Relaxed structures from a DFT study of C on As's site at the As core of the 30° Shockley partial in BAs (F-43m)

They can include metastable forms and reference structures, such as a clean host or a free molecule. Learned potentials proposed many of the starting structures, and made any amorphous part.

The defect in the dipole's cell (As287B288C, charge +1), relaxed in r2SCAN:
576
Lattice="18.0959 -16.6167 0.8433 17.1672 16.6167 -0.6945 0 0 13.5337" pbc="T T T"
As 10.551 7.944 -0.268
B 12.524 8.631 -0.171
B 24.258 8.651 -0.212
As 12.546 10.718 -0.151
B 14.558 3.096 -0.056
As 14.515 5.171 -0.116
As 20.395 5.181 -0.096
B 16.473 5.861 -0.094
B 22.335 5.881 -0.14
As 16.46 7.936 -0.109
As 22.318 7.946 -0.15
B 18.416 8.625 -0.105
As 18.428 10.699 -0.082
B 14.522 11.397 -0.091
B 20.38 11.388 -0.102
As 18.502 2.414 -0.021
B 20.44 3.11 -0.048
As 14.577 13.475 -0.02
As 20.414 13.458 -0.047
B 16.551 14.167 0.001
As 16.651 -0.352 0.09
B 12.742 0.32 0.097
B 18.585 0.34 0.068
B 10.927 -2.465 0.249
B 22.656 -2.408 0.224
As 10.82 -0.394 0.192
As 24.712 -5.855 0.379
B 9.038 -5.244 0.42
As 9.024 -3.201 0.431
As 26.69 -3.018 0.42
As 7.092 -5.917 0.499
B 26.684 -5.132 0.471
B 5.184 -2.471 0.592
B 28.71 -2.375 0.77
As 5.321 -0.392 0.753
B 3.413 0.339 0.842
As 34.789 -0.355 0.97
B 32.868 0.352 1.019
As 3.573 2.423 1.014
B 5.578 3.081 1.095
As 28.858 -0.295 1.156
As 5.608 5.169 1.167
B 29.118 3.187 1.296
As 29.141 5.238 1.326
B 7.585 5.851 1.322
B 25.252 5.918 1.443
As 25.237 7.969 1.449
B 9.566 8.658 1.389
As 9.57 2.279 1.49
As 27.184 2.523 1.487
As 11.537 5.137 1.493
As 23.32 5.198 1.538
As 13.506 7.933 1.536
As 21.432 2.423 1.644
B 11.552 3.035 1.561
B 23.36 3.129 1.581
As 17.464 5.176 1.606
B 13.508 5.846 1.555
B 19.414 5.868 1.595
As 19.398 7.941 1.582
B 15.474 8.622 1.578
B 21.347 8.637 1.552
As 15.493 10.703 1.603
As 21.356 10.709 1.57
B 17.457 11.391 1.619
B 21.53 0.349 1.728
As 15.562 2.411 1.659
B 17.51 3.102 1.658
As 17.506 13.468 1.683
B 19.465 14.16 1.67
B 17.76 -13.477 1.846
As 13.72 -0.361 1.804
As 19.595 -0.348 1.761
As 25.4 -0.295 1.75
B 9.533 0.137 1.81
B 15.658 0.338 1.771
As 15.802 -14.172 1.858
As 17.806 -11.403 1.911
B 19.768 -10.718 1.927
B 15.868 -7.945 1.949
As 15.85 -5.875 1.937
B 17.798 -5.186 1.925
As 17.749 -3.113 1.874
B 13.826 -2.432 1.888
B 19.695 -2.422 1.871
C 8.089 -0.601 1.894
B 13.918 -10.697 1.96
As 13.92 -8.633 1.979
As 19.785 -8.64 1.953
B 21.749 -7.955 1.995
As 21.741 -5.873 1.976
B 11.94 -5.202 1.993
B 23.703 -5.174 2.037
As 11.896 -3.134 1.951
As 23.669 -3.093 1.965
B 25.622 -2.358 2.021
As 25.696 -8.665 2.139
B 10.019 -7.964 2.079
As 10.005 -5.908 2.086
B 8.059 -2.232 2.057
As 27.679 -5.856 2.206
B 6.139 -5.208 2.207
As 6.168 -3.137 2.242
B 27.169 0.571 2.174
B 6.687 0.149 2.333
B 29.664 -5.195 2.372
As 29.71 -3.112 2.449
B 31.712 -2.44 2.52
As 2.414 -0.363 2.495
B 0.488 0.348 2.546
As 31.911 -0.354 2.693
B 30.031 0.35 2.778
As 6.618 2.307 2.757
As 30.086 2.455 2.931
B 28.169 5.928 3.037
B 8.579 3.035 3.087
B 26.21 3.288 3.139
As 8.582 5.134 3.056
As 26.207 5.294 3.131
B 10.549 5.849 3.149
As 10.553 7.948 3.114
B 22.341 5.878 3.241
As 22.32 7.944 3.231
B 12.524 8.635 3.213
B 24.265 8.64 3.168
As 12.544 10.722 3.235
As 12.592 2.389 3.297
As 24.326 2.459 3.277
B 14.552 3.093 3.324
B 20.447 3.108 3.333
As 14.512 5.169 3.266
As 20.399 5.18 3.286
B 16.471 5.86 3.287
As 16.459 7.936 3.273
B 18.416 8.626 3.277
As 18.43 10.7 3.299
B 14.519 11.399 3.296
B 20.384 11.391 3.279
As 20.425 13.463 3.335
B 18.605 0.341 3.445
B 24.363 0.368 3.39
As 18.508 2.414 3.36
As 14.57 13.477 3.37
B 16.544 14.167 3.389
As 18.718 -14.178 3.527
B 20.695 -13.485 3.548
As 10.718 -0.403 3.528
As 16.668 -0.351 3.465
As 22.476 -0.337 3.458
B 12.678 0.323 3.463
B 14.854 -13.465 3.574
As 14.885 -11.394 3.632
As 20.743 -11.41 3.619
B 16.836 -10.708 3.612
As 16.846 -8.635 3.636
B 18.801 -7.949 3.64
As 18.786 -5.875 3.626
B 14.867 -5.189 3.628
B 20.741 -5.187 3.647
As 14.818 -3.119 3.58
As 20.694 -3.113 3.589
B 16.757 -2.424 3.553
B 22.642 -2.408 3.611
B 22.719 -10.733 3.681
As 11.001 -8.64 3.745
As 22.739 -8.646 3.702
B 12.944 -7.947 3.682
As 12.926 -5.884 3.672
B 10.909 -2.452 3.651
B 24.71 -7.954 3.797
As 24.715 -5.857 3.762
B 9.011 -5.191 3.775
As 8.979 -3.102 3.758
As 26.705 -3.033 3.797
As 7.087 -5.916 3.875
B 26.69 -5.139 3.851
B 5.21 -2.476 3.981
B 27.231 0.566 4.001
B 28.738 -2.392 4.133
As 5.424 -0.4 4.053
B 3.469 0.333 4.157
As 34.764 -0.355 4.374
As 28.991 -0.319 4.418
B 32.837 0.352 4.429
As 3.584 2.418 4.377
B 5.587 3.07 4.436
As 5.612 5.166 4.528
B 29.137 3.195 4.646
As 27.215 2.515 4.719
As 29.147 5.242 4.698
B 7.587 5.85 4.699
As 25.236 7.97 4.849
B 9.566 8.659 4.773
As 9.618 2.352 4.886
B 11.586 3.077 4.949
As 11.553 5.161 4.877
As 23.317 5.2 4.93
B 13.52 5.858 4.939
B 25.25 5.92 4.854
As 13.513 7.94 4.918
B 21.339 8.621 4.935
As 25.526 -0.28 5.011
As 15.564 2.411 5.036
As 21.427 2.423 5.036
B 17.511 3.101 5.037
B 23.354 3.131 4.972
As 17.463 5.174 4.987
B 19.412 5.864 4.976
As 19.392 7.934 4.964
B 15.479 8.626 4.96
As 15.497 10.704 4.984
As 21.339 10.685 4.956
B 17.46 11.392 5
B 19.469 14.161 5.047
B 15.665 0.338 5.133
B 21.51 0.348 5.136
As 17.509 13.468 5.062
As 15.794 -14.172 5.248
B 17.755 -13.476 5.233
As 13.731 -0.361 5.154
As 19.583 -0.349 5.162
As 17.803 -11.402 5.295
B 13.921 -10.694 5.34
B 19.767 -10.715 5.31
As 19.784 -8.637 5.336
B 15.869 -7.944 5.332
As 15.849 -5.874 5.321
B 17.797 -5.186 5.309
As 11.905 -3.141 5.324
As 17.747 -3.113 5.259
As 23.682 -3.081 5.343
B 13.831 -2.432 5.263
B 19.692 -2.422 5.257
B 9.789 0.295 5.256
As 13.922 -8.631 5.362
B 10.019 -7.964 5.446
B 21.75 -7.951 5.377
As 10.005 -5.907 5.438
As 21.744 -5.869 5.358
B 11.943 -5.206 5.369
B 23.71 -5.168 5.418
B 25.647 -2.346 5.384
As 25.697 -8.665 5.522
B 8.044 -2.554 5.55
As 27.676 -5.855 5.592
B 6.114 -5.254 5.598
As 6.117 -3.205 5.645
B 29.658 -5.189 5.761
As 29.697 -3.102 5.844
As 2.446 -0.362 5.846
B 6.238 0.328 5.847
B 31.693 -2.433 5.912
As 8.035 -0.556 5.933
B 0.518 0.348 5.905
As 31.815 -0.341 6.108
B 29.862 0.384 6.2
As 6.536 2.389 6.163
As 30.036 2.468 6.321
As 8.573 5.137 6.442
B 28.174 5.916 6.417
B 8.569 3.031 6.482
B 26.271 3.119 6.511
As 26.241 5.204 6.508
B 10.55 5.85 6.534
As 10.553 7.948 6.498
As 14.521 5.177 6.65
B 22.334 5.877 6.626
As 22.316 7.94 6.616
B 12.527 8.634 6.595
B 24.257 8.64 6.553
As 12.547 10.72 6.615
B 24.512 0.38 6.738
As 12.622 2.402 6.683
As 18.501 2.413 6.744
As 24.348 2.442 6.652
B 14.571 3.103 6.709
B 20.439 3.109 6.718
As 20.393 5.179 6.67
B 16.477 5.864 6.672
As 16.461 7.938 6.657
B 18.417 8.624 6.661
As 18.425 10.698 6.685
B 14.523 11.398 6.675
B 20.377 11.383 6.665
As 14.576 13.476 6.746
As 20.405 13.456 6.721
As 22.556 -0.337 6.818
B 12.792 0.331 6.845
B 18.584 0.34 6.831
B 16.55 14.167 6.767
As 18.727 -14.178 6.903
B 20.701 -13.487 6.921
B 16.752 -2.425 6.937
As 10.899 -0.384 6.92
As 16.649 -0.352 6.85
B 14.831 -13.471 6.961
As 14.876 -11.397 7.017
As 20.746 -11.411 6.997
B 16.831 -10.711 6.995
As 16.844 -8.636 7.019
B 18.801 -7.949 7.023
As 18.787 -5.873 7.009
B 14.863 -5.19 7.011
B 20.745 -5.185 7.03
As 14.815 -3.118 6.963
As 20.701 -3.108 6.97
B 10.937 -2.47 7.025
B 22.656 -2.408 6.99
B 22.722 -10.738 7.055
As 10.995 -8.64 7.126
As 22.74 -8.648 7.081
B 12.942 -7.951 7.066
As 12.921 -5.886 7.056
As 24.713 -5.855 7.146
B 24.71 -7.954 7.179
B 9.05 -5.296 7.168
B 26.685 -5.132 7.237
As 9.049 -3.276 7.164
As 26.69 -3.018 7.187
As 7.088 -5.932 7.262
B 5.177 -2.474 7.369
B 28.711 -2.375 7.537
As 5.232 -0.372 7.503
B 3.35 0.35 7.59
As 34.79 -0.355 7.731
B 32.869 0.352 7.782
As 3.554 2.432 7.774
B 5.558 3.108 7.848
As 28.859 -0.295 7.923
As 5.599 5.187 7.924
B 29.118 3.189 8.063
As 29.14 5.241 8.093
B 7.582 5.854 8.087
B 25.252 5.915 8.21
As 25.238 7.964 8.216
B 9.567 8.66 8.156
As 9.646 2.364 8.267
As 27.184 2.524 8.254
B 11.604 3.089 8.331
B 23.359 3.128 8.348
As 11.561 5.169 8.26
As 23.319 5.196 8.305
B 13.525 5.864 8.323
As 13.514 7.945 8.303
As 19.393 7.934 8.35
B 15.479 8.629 8.345
B 21.341 8.622 8.32
As 21.341 10.686 8.338
As 15.568 2.412 8.427
As 21.431 2.422 8.411
B 17.513 3.102 8.425
As 17.464 5.175 8.374
B 19.413 5.864 8.363
As 15.494 10.707 8.37
B 17.457 11.393 8.386
B 19.459 14.161 8.439
As 8.095 -0.562 8.521
As 19.592 -0.349 8.527
As 25.4 -0.294 8.517
B 15.671 0.339 8.537
B 21.528 0.349 8.495
As 17.502 13.469 8.45
As 15.801 -14.172 8.623
B 17.758 -13.477 8.609
As 17.749 -3.113 8.641
B 19.695 -2.422 8.637
As 13.742 -0.36 8.571
B 9.906 0.312 8.582
As 17.805 -11.403 8.676
B 13.918 -10.698 8.727
B 19.768 -10.717 8.691
As 13.92 -8.633 8.746
As 19.784 -8.639 8.718
B 15.868 -7.945 8.715
As 15.849 -5.875 8.703
As 21.74 -5.873 8.741
B 17.797 -5.186 8.692
As 11.909 -3.14 8.718
As 23.668 -3.093 8.732
B 13.835 -2.433 8.655
B 10.023 -7.975 8.846
B 21.749 -7.955 8.759
B 11.945 -5.209 8.759
B 23.703 -5.174 8.803
B 8.071 -2.568 8.85
B 25.622 -2.358 8.788
As 25.696 -8.662 8.905
As 10.013 -5.926 8.853
B 27.17 0.571 8.941
As 27.679 -5.855 8.973
B 6.118 -5.252 8.977
As 6.13 -3.199 9.014
B 29.665 -5.194 9.139
As 29.71 -3.112 9.216
B 6.346 0.315 9.176
B 31.713 -2.44 9.288
As 2.395 -0.362 9.266
B 0.476 0.349 9.315
As 31.914 -0.354 9.461
B 30.033 0.35 9.545
As 6.558 2.383 9.535
As 30.087 2.456 9.698
As 8.577 5.137 9.823
B 28.169 5.93 9.807
B 8.578 3.027 9.863
B 26.211 3.288 9.907
As 26.207 5.294 9.9
B 10.551 5.851 9.918
As 10.552 7.95 9.883
B 24.266 8.631 9.936
As 24.326 2.459 10.044
As 14.518 5.175 10.035
B 22.341 5.875 10.009
As 16.461 7.938 10.041
As 22.319 7.939 9.999
B 12.526 8.636 9.981
B 18.417 8.625 10.045
As 12.544 10.724 10.003
B 20.383 11.387 10.048
As 12.612 2.4 10.073
As 18.508 2.414 10.129
B 14.565 3.1 10.096
B 20.446 3.107 10.102
As 20.399 5.178 10.054
B 16.475 5.863 10.056
As 18.429 10.7 10.067
B 14.52 11.399 10.064
As 14.57 13.478 10.138
As 20.422 13.461 10.102
As 16.668 -0.351 10.238
As 22.475 -0.337 10.225
B 12.736 0.329 10.25
B 18.605 0.341 10.215
B 24.362 0.368 10.157
B 16.543 14.168 10.158
As 18.711 -14.177 10.294
B 14.855 -13.465 10.341
B 20.684 -13.481 10.316
As 14.822 -3.119 10.349
B 16.759 -2.424 10.322
As 10.807 -0.39 10.327
As 14.886 -11.395 10.4
As 20.739 -11.407 10.386
B 16.837 -10.709 10.379
B 22.714 -10.726 10.447
As 16.846 -8.635 10.403
B 18.801 -7.95 10.407
As 12.927 -5.885 10.441
As 18.785 -5.875 10.393
B 14.868 -5.19 10.396
B 20.741 -5.189 10.414
As 20.694 -3.113 10.356
B 10.924 -2.457 10.411
B 22.642 -2.408 10.378
As 11 -8.639 10.518
As 22.736 -8.642 10.468
B 12.945 -7.948 10.45
As 24.715 -5.856 10.528
B 24.709 -7.953 10.564
As 7.089 -5.929 10.647
B 9.028 -5.23 10.559
B 26.69 -5.139 10.618
As 9.011 -3.165 10.561
As 26.705 -3.032 10.564
B 5.209 -2.477 10.75
B 27.232 0.566 10.767
B 28.739 -2.392 10.9
As 5.358 -0.393 10.869
B 3.428 0.339 10.948
As 34.766 -0.355 11.148
As 3.567 2.425 11.149
As 28.992 -0.318 11.185
B 32.839 0.351 11.2
B 5.561 3.101 11.221
As 5.602 5.183 11.303
B 29.137 3.195 11.414
As 27.216 2.515 11.486
As 29.147 5.242 11.467
B 7.583 5.852 11.469
B 9.565 8.659 11.542
As 11.552 5.161 11.646
B 25.25 5.921 11.623
As 25.237 7.971 11.621
As 9.613 2.351 11.657
B 11.583 3.077 11.717
B 23.354 3.131 11.74
As 23.318 5.2 11.698
B 13.519 5.858 11.707
B 19.412 5.864 11.745
As 13.512 7.94 11.687
As 19.393 7.934 11.733
B 15.479 8.626 11.728
B 21.34 8.622 11.703
As 21.341 10.686 11.723
As 25.526 -0.28 11.778
As 15.565 2.41 11.81
As 21.427 2.423 11.804
B 17.512 3.102 11.808
As 17.463 5.175 11.757
As 15.497 10.704 11.753
B 17.461 11.392 11.769
As 17.511 13.469 11.83
B 19.47 14.163 11.817
As 13.735 -0.362 11.948
As 19.584 -0.349 11.931
B 15.668 0.338 11.914
B 21.51 0.348 11.904
As 15.794 -14.172 12.017
B 17.755 -13.477 12.003
As 17.747 -3.113 12.028
B 13.834 -2.433 12.033
B 19.692 -2.423 12.025
B 9.779 0.295 12.002
As 17.803 -11.402 12.064
B 13.921 -10.694 12.107
B 19.767 -10.716 12.08
As 13.922 -8.631 12.13
As 19.784 -8.638 12.104
B 21.75 -7.952 12.147
B 15.869 -7.945 12.1
As 15.849 -5.874 12.089
As 21.744 -5.869 12.126
B 11.945 -5.206 12.138
B 17.797 -5.187 12.077
As 11.909 -3.14 12.096
As 23.682 -3.082 12.11
B 10.019 -7.961 12.227
As 10.007 -5.904 12.231
B 23.71 -5.168 12.185
B 25.647 -2.346 12.151
As 25.696 -8.664 12.288
B 8.043 -2.535 12.307
As 27.676 -5.854 12.36
B 6.116 -5.253 12.363
As 6.124 -3.206 12.411
B 29.658 -5.189 12.529
As 29.697 -3.102 12.611
As 2.451 -0.362 12.638
B 6.263 0.333 12.617
B 31.693 -2.433 12.68
As 8.047 -0.548 12.683
B 0.523 0.347 12.688
As 31.815 -0.341 12.877
As 6.531 2.39 12.923
B 29.862 0.383 12.968
As 30.037 2.467 13.088
As 8.568 5.132 13.208
B 28.175 5.916 13.187
B 8.552 3.026 13.25
B 26.272 3.119 13.278
As 26.242 5.204 13.276
B 10.543 5.844 13.301
As 24.349 2.442 13.419
B 24.513 0.38 13.505
As 12.605 2.389 13.454
As 22.557 -0.337 13.585
As 18.728 -14.178 13.676
B 14.831 -13.472 13.73
B 20.702 -13.488 13.7
As 14.814 -3.118 13.734
As 20.701 -3.108 13.737
B 16.752 -2.425 13.706
As 14.877 -11.397 13.785
As 20.747 -11.412 13.77
B 16.832 -10.711 13.764
B 22.722 -10.739 13.835
As 16.845 -8.636 13.787
B 12.941 -7.949 13.834
B 18.801 -7.949 13.791
As 12.92 -5.884 13.825
As 18.788 -5.873 13.777
B 14.863 -5.189 13.78
B 20.745 -5.185 13.797
As 10.995 -8.64 13.899
As 22.74 -8.649 13.854
B 24.71 -7.955 13.948
